Computed values

Bi₂CsClF₆ [Imm2, orthorhombic]; r2SCAN+rVV10; calculated V(dE_g/dV) -0.69 eV; dE_g/dP 22.8 meV per GPa; calculated hydrostatic deformation potential of the lowest direct gap (dE_g^dir/dlnV) -0.85 eV
Mo₂TaKO₉ [Cm, monoclinic]; DFT (r2SCAN); calculated V(dE_g/dV) 1.18 eV; dE_g/dP -14.8 meV per GPa; calculated hydrostatic deformation potential of the lowest direct gap (dE_g^dir/dlnV) 4.00 eV
BiLi₃BrCl₅ [P1, triclinic]; DFT (r2SCAN); calculated V(dE_g/dV) 1.08 eV; dE_g/dP -44.6 meV per GPa; calculated hydrostatic deformation potential of the lowest direct gap (dE_g^dir/dlnV) 0.65 eV